Computed values

WSSe (No. 156), under uniaxial strain of +0.75% in the [11-20] direction; GFN1-xTB (tight binding); electron effective mass 0.57 electron masses
cubic perovskite NbBaO3 (No. 221); r²SCAN+rVV10; density of states within about 0.2 eV of the Fermi level 0.259 states/eV per atom